RbGeCl3 (P21/m, monoclinic), n-type conduction by HSE06+SOC -> thermoelectric power (TEP) at 600 K with doping of 1e+18 per cubic centimetre -732 μV/K, thermoelectric power (TEP) at 600 K with doping of 1e+19 per cubic centimetre -534 μV/K, thermoelectric power (TEP) at 600 K with doping of 1e+20 per cubic centimetre -341 μV/K, thermoelectric power (TEP) at 600 K with doping of 1e+21 per cubic centimetre -175 μV/K
AgGaGeS4 (I-4, tetragonal), calculated at 600 K by r2SCAN -> frequency below which phonons contribute 50% of κ_L in 100 nm grains 39 cm-1, frequency below which phonons contribute 90% of κ_L in 100 nm grains 103 cm-1
CuNb13O33 (C2/m), holes by HSE06+SOC (remark: The holes are so heavy that they may hop rather than move in bands, which the calculation assumes) -> thermoelectric power (TEP) at 600 K with doping of 1e+18 per cubic centimetre 656 μV/K, thermoelectric power (TEP) at 600 K with doping of 1e+19 per cubic centimetre 457 μV/K, thermoelectric power (TEP) at 600 K with doping of 1e+20 per cubic centimetre 256 μV/K, thermoelectric power (TEP) at 600 K with doping of 1e+21 per cubic centimetre 33 μV/K
Ag3PO4 (I-42m), holes by r2SCAN+SOC (remark: The undoped crystal's own electrons and holes change the coefficient by 10 μV/K or more up to 10¹⁹ per cm³ at 600 K and up to 10²⁰ at 900 K, and the second set's often at heavier doping and lower temperature too. Those values, of which some even have their sign reversed, hang on the gap, and on giving electrons and holes the same relaxation time. r2SCAN usually makes a gap too narrow. HSE06 gives these bands a gap of 1.64 eV) -> thermoelectric power (TEP) at room temperature with doping of 1e+18 per cubic centimetre 663 μV/K, thermoelectric power (TEP) at room temperature with doping of 1e+19 per cubic centimetre 466 μV/K, thermoelectric power (TEP) at room temperature with doping of 1e+20 per cubic centimetre 275 μV/K, thermoelectric power (TEP) at room temperature with doping of 1e+21 per cubic centimetre 114 μV/K
BaSbAsO6 (P312, trigonal), calculated at 600 K by r2SCAN -> median group speed of heat-carrying modes in the direction of poorest heat conduction 1.8 km/s, κ-weighted median phonon lifetime for transport along the least conductive direction 6.7 ps
ordered Mg0.25Zn0.75Te (I-42m, tetragonal), n-type conduction by r2SCAN+SOC -> peak thermoelectric power factor per relaxation time at room temperature for a thermopower magnitude of 100 μV/K or more 1.5 ×10¹⁰ W/(m K² s), peak thermoelectric power factor per relaxation time at 600 K for a thermopower magnitude of 100 μV/K or more 14 ×10¹⁰ W/(m K² s), peak thermoelectric power factor per relaxation time at 900 K for a thermopower magnitude of 100 μV/K or more 37 ×10¹⁰ W/(m K² s)
Cu2Cr3HfS8 (Pmna, orthorhombic) by r2SCAN -> Hf a-axis RMS displacement at 298 K 0.090 Å, Hf rms displacement from equilibrium along b, ⟨u_b²⟩^(1/2), at 298 K 0.087 Å, rms displacement of Hf along c at 298 K 0.092 Å, S a-axis RMS displacement at 298 K 0.080 Å, S rms displacement from equilibrium along b, ⟨u_b²⟩^(1/2), at 298 K 0.081 Å, rms displacement of S along c at 298 K 0.081 Å
AuGaO2 (P63/mmc, hexagonal), calculated at 300 K by r2SCAN -> lattice thermal conductivity κ_L in the a direction 21 W m-1 K-1, lattice thermal conductivity κ_l in the b direction 21 W m-1 K-1, LTC along the c-axis 31 W m-1 K-1
SrAlH5 (Pbcm, orthorhombic) by r2SCAN -> largest phonon frequency in the Brillouin zone 1821 cm-1, highest zone-centre LO frequency 1821 cm-1, average phonon frequency ⟨ω⟩ 794 cm-1, Debye temperature Θ_D based on the mean phonon frequency ⟨ω⟩ 1523 K, maximum phonon gap 141 cm-1, zero-point vibrational energy (ZPVE) 147.7 meV per atom
YF3 (Pm-3m) by r2SCAN -> largest phonon frequency in the Brillouin zone 590 cm-1, highest zone-centre LO frequency 568 cm-1, average phonon frequency ⟨ω⟩ 228 cm-1, Debye temperature Θ_D based on the mean phonon frequency ⟨ω⟩ 438 K, maximum phonon gap 114 cm-1, zero-point vibrational energy (ZPVE) 42.4 meV per atom
Ca6Se5S (C2/m, monoclinic), calculated at 600 K by r2SCAN+rVV10 -> frequency below which phonons contribute 50% of κ_L in 100 nm grains 83 cm-1, frequency below which phonons contribute 90% of κ_L in 100 nm grains 136 cm-1
CaLa2Se4 (I-42d, tetragonal) by HSE06 -> clamped-ion dielectric permittivity ε(∞) 7.38, refractive index n 2.72, n_max − n_min 0.018, reflectivity below the band gap 0.213, α_e 29.7 Å³ per formula unit